Calculated properties

1. wurtzite gallium nitride (P63mc), (10-10) facet, slab thickness = 5.5 Å: WC ionisation energy 5.97 eV; vs measured: GaN (P63mc): ionisation energy 7.5 eV (p-type; sum of electron affinity and band gap)
2. trigonal GaAlP2 (P3m1), (11-20) facet, slab thickness = 9.6 Å: SCAN ionisation energy 5.90 eV
3. trigonal SnSi2Ge3 (P3m1), (11-20) facet, H-capped slab of thickness 8.2 Å: DFT-PBE ionisation energy 4.59 eV
4. cubic Cs2NaScI6 (Fm-3m), (110) facet, slab thickness = 8.4 Å: DFT-PBEsol ionisation energy 5.81 eV
5. rhombohedral Si2CGe (R3m), (11-20) facet, slab thickness = 3.4 Å: DFT (LDA) ionisation energy 4.97 eV
6. rhombohedral InGa2Al2Sb5 (R3m), (11-20) facet, slab thickness = 4.5 Å: DFT (LDA) ionisation energy 5.14 eV
7. orthorhombic AgTlSe (Pnma), (010) facet, slab thickness = 4.6 Å: DFT-PBEsol ionisation energy 4.05 eV
8. orthorhombic K4HfCS6 (Imm2), (010) facet, slab thickness = 5.7 Å: rSCAN ionisation energy 4.22 eV
9. PbFCl-type zirconium oxysulfide, (100) facet, slab thickness = 3.6 Å: DFT-PBE ionisation energy 6.41 eV
10. rhombohedral Cd2Zn3S4Se (R3m), (11-20) facet, slab thickness = 4.0 Å: DFT (LDA) ionisation energy 6.36 eV
11. InGaBAs3 (P3m1), (11-20) surface, 5.9 Å film: DFT-PBE ionisation energy 4.81 eV
12. Sb2SeTe2 (R3m), sheet, 2 layers: PBE+D3 (remark: doubtful) ionisation energy 4.45 eV
13. orthorhombic HfGeTe4 (Cmc21), (110) facet, slab thickness = 7.7 Å: DFT-PBEsol ionisation energy 4.85 eV
14. monoclinic HfPt3Se8 (P2/m), nanosheet, 1-layer: DFT-PBE ionisation energy 5.13 eV
15. monoclinic Ga2Al2SiO8 (C2/m), (001) facet, slab thickness = 7.5 Å: DFT-PBE ionisation energy 6.62 eV
16. HfSn3S8 (P-3m1), sheet, 2 layers: DFT (LDA) ionisation energy 6.89 eV